Simulation summary

4H-carborundum (P63mc, no. 186), cobalt incorporated on the carbon sublattice (Co_C), 4H, [Co_C(k)] = 1×10²⁰ cm⁻³, q = -1, Co atom relaxed off-site, akin to an interstitial–vacancy complex, electron–phonon scattering not included
functional: HSE06 (partly with r2SCAN force constants) + T-matrix and Boltzmann transport
remark: the same calculation in r2SCAN missed its lab check on dopants that give free carriers; the defect's scattering is probably a little low; from a small supercell, whose images affect the defect strongly
mean phonon-defect scattering rate from the force-constant change alone (2 THz): 0.68 ns⁻¹
mean phonon-defect scattering rate from the force-constant change alone (3 THz): 4.5 ns⁻¹
mean phonon-defect scattering rate from the force-constant change alone (4 THz): 22 ns⁻¹
mean phonon-defect scattering rate from the force-constant change alone (6 THz): 150 ns⁻¹
mean phonon-defect scattering rate from the force-constant change alone (8 THz): 160 ns⁻¹
mean phonon-defect scattering rate from the force-constant change alone (12 THz): 160 ns⁻¹

cubic BAs (F-43m), Hf on B's site, charge +1, Hf relaxed off the site, no free-carrier scattering, 1e20 defects/cm³
functional: HSE06 (partly with r2SCAN force constants) + T-matrix and Boltzmann transport
remark: the same calculation in r2SCAN missed its lab check on dopants that give free carriers; from a small supercell, whose images affect the defect strongly
mean phonon-defect scattering rate from the force-constant change alone (1.5 THz): 0.74 ns⁻¹
mean phonon-defect scattering rate from the force-constant change alone (2 THz): 2.6 ns⁻¹
mean phonon-defect scattering rate from the force-constant change alone (3 THz): 21 ns⁻¹
mean phonon-defect scattering rate from the force-constant change alone (4 THz): 150 ns⁻¹
mean phonon-defect scattering rate from the force-constant change alone (6 THz): 94 ns⁻¹
mean phonon-defect scattering rate from the force-constant change alone (8 THz): 87 ns⁻¹